At the PET-OMat-S (machine-learned potential) level, CoPt5 (space group Cmmm) shows a G_VRH of 72.14 GPa, an isotropic Young's modulus in the Voigt–Reuss–Hill (VRH) scheme of 195.0 GPa, a polycrystalline Poisson's ratio ν (Hill average) of 0.352, a polycrystalline longitudinal sound velocity of 4.061 km s⁻¹, a transverse wave speed cT in a polycrystalline solid of 1.942 km s⁻¹ and an elastic Debye temperature θD of 263.9 K.

According to PET-OMat-S (machine-learned potential), monoclinic cadmium lead tin sulfide CdPb2SnS4 (space group #12) (using the MgPb2SnS4 cell parameters) has a bulk modulus K of 62 GPa.

According to HSE06+D3(BJ), trigonal zirconium vanadium sulfide ZrVS4 (space group #164) has a net spin moment of 0.2 μB/atom.

At the HSE06+D3(BJ) level, tetragonal tantalum niobium telluride TaNbTe (space group #99) shows a bulk modulus K of 110 GPa.